beta-Si3N4 in P63/m, Hf on Si's site next to Si on N's site, charge +3, Cs symmetry | HSE06 at r2SCAN's lattice (remark: further local modes may be missing) | minimum Si-N bond distance at the defect site: 1.661 angstrom